Calculated properties

| crystal | symmetry | system | functional | height of F above the film's highest atom [Å] | shortest distance from adsorbed F to Al [Å] |
|---|---|---|---|---|---|
| cubic NiAl (nickel monoaluminide) | Pm-3m | unsupported 0.61-nm-thick nanosheet with (110) faces, made, 3 layers of atoms, upper face decorated with ordered fluorine adatoms at an areal density of 8.6 nm⁻² | r2SCAN meta-GGA | 1.25 | 1.90 |